First-principles data

BSE on r2SCAN gives BeCH₄Br₂ [Ama2] a linear dichroism at the Be 1s absorption edge of 9.8 Mb and a Bethe-Salpeter exciton binding energy E_b of the first Be 1s absorption peak of 3.2 eV.
HSE06 gives TaLiSiO₅ [P2₁/c] a calculated bandgap energy of 5.5 eV.
RPBE against the same mixture gives TaNa₃Te₄ [I-43m] (compare: mixture) an energy above the competing-phase mixture (RPBE) of 36 meV per atom.
LDA predicts that α-BaSnP₂O₈ has a net spin moment of 0.0 Bohr magnetons per atom.
HSE06 gives Pb₂BaF₆ [I4/mmm] a high-frequency dielectric constant of 2.72, a lowest optical phonon frequency of 20 cm⁻¹ and a frequency of the highest phonon mode of 339 cm⁻¹.
HSE06 predicts that SrBaNI [R-3m] has a calculated direct band gap of 1.96 eV.
r2SCAN gives AlTi₃O [Pm-3m] an enthalpy of formation of -1.3 eV atom⁻¹.
r2SCAN predicts that Li₄CsCl₅ [Cmmm] has a density of 2.51 g cm⁻³ and a cohesion energy of 3.44 eV atom⁻¹.